Computed values

hydroxylated (001) surface of monoclinic HfO2 with 7.6 bridging OH groups per nm², intact adsorbed hexafluoroacetylacetone (enol), adsorbed at a surface density of 0.95 × 10¹⁴ per cm² / r2SCAN on r2SCAN+rVV10 geometries (remark: at best metastable, as a reacted form is lower) / ΔE_vac (adsorbate-covered minus adsorbate-free surface) 0.16 eV
α-cristobalite SiO2(101) with 2.4 OSiMe3 and 2.4 OH per nm², reacted SiF2 (turned into CH3F2Si (with CH3 from the slab, on Si)), coverage 0.61 per nm² / r2SCAN on r2SCAN+rVV10 geometries (remark: one of several forms of this termination; other products may be lower) / ΔE_vac (adsorbate-covered minus adsorbate-free surface) 0.16 eV
amorphous Si3N4 with 4.3 F and 4.3 NH per nm², adsorbed atomic O, coverage 0.86 per nm² / r2SCAN on r2SCAN+rVV10 geometries (remark: one small patch, and a learned potential made the glass; the surface is metastable, as it has a lower form; a bond of the surface opens) / ΔE_vac (adsorbate-covered minus adsorbate-free surface) 0.19 eV
hydroxylated α-Al2O3(0001) (15.3 bridging OH/nm²), adsorbed product of the step O-AlMe(OiPr)* + H2O → O-Al(OH)(OiPr)* + CH4 (earlier: AlMe2(OiPr) monomer binds at O-H and loses Me as CH4), adsorbed at a surface density of 0.73 × 10¹⁴ per cm² / r2SCAN on r2SCAN+rVV10 geometries (remark: the product may have lower forms) / ΔE_vac (adsorbate-covered minus adsorbate-free surface) 0.51 eV